Computed values

* WHfO4(010) surface (space group Cmmm), 3.5 Å thick film: PBEsol γ_surf 1.22 J/m^2
* NbTaAsP(010) surface (space group Imm2), 5.1 Å thick film: PBEsol (remark: doubtful: the cell's symmetry or starting geometry may have kept it from a lower structure) γ_surf 2.84 J/m^2
* TiHfO4(100) surface (space group P21), 4.9 Å thick film: AM05 (remark: doubtful: it includes the strain energy of another functional's geometry) γ_surf 1.23 J/m^2
* K(111) surface (space group Im-3m), 21.2 Å thick film: PBE γ_surf 0.14 J/m^2 [expt.: K (bcc, Im-3m): mean surface energy = 0.149 J/m²]